{"compound": "Si-I", "system": "Ge interstitial, total spin moment of 0 μB in the +2 charge state and 1 μB in the +1 charge state", "method": "DFT (r2SCAN)", "remark": "one charge is never the lowest (negative U); from an extrapolated curve; such barriers missed their lab check, and real ones can be far lower", "electron capture barrier Eb (classical, CCD, initial charge state q = +2) [eV]": 0.07, "Marcus barrier for electron capture in charge state +2 [eV]": 0.02, "ΔEb for h⁺ capture (Marcus), initial charge state +1 [eV]": 0.28}
{"compound": "the aqueous cleavage of the In-O bond of In(OH)2(H2O)-OZn(OH)(H2O)2 (a cluster model of an oxide of In, Ga, Zn or Sn, such as IGZO or ITO) by acid hydrolysis with H3O⁺", "system": "3 further explicit waters, etchant at 1 mol/L, hydrolysis", "method": "PBE0-D3(BJ)/SMD//B3LYP-D4", "remark": "this method missed its lab check; the change with temperature is unreliable; the metal has fewer neighbors than in many solids, so may react far more easily than its film; the metal may hold too few waters; ωB97M-V's barriers on metals are below measured ones; forms with a further bridge, which can be much lower, were left out", "log₁₀(k_TST/s⁻¹) per bond (80 °C, [etchant] = 1 M)": 6.3, "log₁₀(k_TST/s⁻¹) per bond (160 °C, [etchant] = 1 M)": 7.3}
{"compound": "amorphous InGaZnO4", "system": "O atom (bonded to 1 In, 1 Ga and 1 Zn; 3.14 Å from the defect) at an O vacancy (charge 0; the missing O was bonded to 1 In, 1 Ga and 1 Zn; nearest metals Zn at 1.6 Å, Ga at 1.9 Å, In at 1.9 Å, Ga at 2.6 Å and Ga at 3.0 Å)", "method": "HSE06 on r²SCAN geometries", "remark": "such values missed their lab check; a learned potential made the glass", "oxygen-17 quadrupolar coupling C_Q [MHz]": 5.76}
{"compound": "second transition state in the aqueous oxidation of the Si-Si bond of Si(OSiH3)3-SiH3 (a cluster model of silicon under its native oxide) by peracetic acid", "system": "3 further explicit waters, etchant at 1 mol/L, multistep oxidation; at this point: Si-O forms, Si-Si breaks, O-O breaks and 2 H transfers", "method": "B3LYP-D4/C-PCM", "r(Si–Si_leaving) [Å]": 2.420, "imaginary frequency (absolute value) [cm^-1]": 417}
{"compound": "amorphous indium-gallium oxide (3:1 In:Ga)", "system": "In atom (bonded to 5 O; 3.46 Å from the defect) at interstitial H (charge +1; as a hydroxyl; nearest metals Ga at 2.5 Å, In at 2.7 Å, Ga at 2.9 Å, Ga at 3.2 Å and In at 3.2 Å)", "method": "HSE06 on r²SCAN geometries", "remark": "such values missed their lab check, which had only other elements; a learned potential made the glass", "¹¹⁵In C_Q [MHz]": 318}
{"compound": "the gas-phase ion-pair formation e⁻ + InH2(OMe) → InH2⁺ + OCH3⁻ + e⁻", "method": "PBE0-D3(BJ)//ωB97X-D3(BJ)", "remark": "not checked against measurements", "thermochemical threshold Eth(0 K) [eV]": 8.45}
{"compound": "Si dangling bond backed by two O and one Si near the SiO2/Si(001) interface (model 2)", "system": "0.9 Å deep in a-SiO2, measured from interface 1", "method": "hybrid DFT (HSE06)", "remark": "one site in one model; one charge is only metastable; the defect moves or rebonds away from this site; a nearby site is lower; a lower state of another sort isn't counted; this method missed its lab check; includes rebonding", "unrelaxed charge transition level (+1 → 0, initial-state geometry) with respect to the valence band top of Si [eV]": 0.31, "unrelaxed charge transition level (0 → +1, initial-state geometry) with respect to the valence band top of Si [eV]": -0.26, "mass-weighted atomic displacement on charge capture or emission, ΔQ (+1/0) [amu^½ Å]": 10.4}
{"compound": "Pt in place of one Al atom in the top plane of the Al-terminated Al3Ti(110) surface", "method": "r²SCAN+rVV10 on rescaled rev-vdW-DF2 geometries", "remark": "the same calculation in rev-vdW-DF2 missed its lab check on pure metals", "substitutional formation energy E_form (Pt supplied by solid platinum, Al removed to solid aluminum) [eV]": -0.79, "energy of the impurity at this site relative to the same kind of site 5.4 Å deep (negative means more stable here) [eV]": 0.04}
{"compound": "zinc blende InP", "system": "B on the In site, charge 0, atom: P with 1 B at 2.08 Å and 3 In at 2.62 Å, 2.1 Å from the defect", "method": "HSE06 ΔSCF on r²SCAN geometries", "remark": "such values missed their lab check, which had only other elements; one k-point can split like atoms by about 0.3 eV", "P 2p core-electron binding energy shift (ΔCEBE) relative to the pristine lattice [eV]": 0.36}
{"compound": "HfNi2Si2", "space_group": "I4/mmm", "method": "DFT (r2SCAN)", "remark": "not checked against measurements", "a-axis Drude plasma energy squared [eV²]": 22.8, "squared Drude plasma frequency (ħω_p)² along c [eV²]": 44.9}
{"compound": "an O vacancy with added S near the interface of amorphous Al2O3 on amorphous InGaZnO4", "system": "6.4 Å into the amorphous InGaZnO4 from interface 1", "method": "hybrid DFT (HSE06)", "remark": "one site in one model; its depth differs with its charge; this method missed its lab check", "isotropic hyperfine coupling constant A_iso of the 33S nucleus with the most spin density, charge state +3 [MHz]": 3.3}
{"compound": "the gas-phase reaction Ga(OEt)3 + H2O → Ga(OH)(OEt)2 + EtOH", "method": "transition-state theory on CCSD(T)//PBE0-D3(BJ)", "remark": "not checked against measurements; the saddle lies below the separated products; the reactants first form a complex; the barrier from the reactants' complex may be much higher", "log10 of the pseudo-first-order rate constant in s⁻¹ at 100 Pa of co-reactant and 200 °C": 5.8, "log10 of the pseudo-first-order rate constant in s⁻¹ at 100 Pa of co-reactant and 300 °C": 5.2, "log10 of the pseudo-first-order rate constant in s⁻¹ at 100 Pa of co-reactant and 400 °C": 4.8}